Calculated properties

According to r2SCAN, a (110)-cut slab of Zr$_3$Fe$_2$Cu (about 9 Å thick, with Zn for the outermost Cu) has a work function φ of 4.1 eV.